First-principles data

crystal, method, remark, "dTS(Hf-N), breaking bond [Å]", "imaginary frequency of the transition state (magnitude, rigid slab) [1/cm]", net Bader charge of the adsorbate at the transition state [e], change in forward activation energy on including zero-point energy [eV]
reaction Hf(N(CH3)2)2(NH3)(Cp)* → Hf(N(CH3)2)(NH3)(Cp)* + N(CH3)2* on Hf/N-terminated HfN(100), rev-vdW-DF2, "the barrier may be too low, as DFT didn't follow the whole path", 3.37, 49, -0.78, -0.04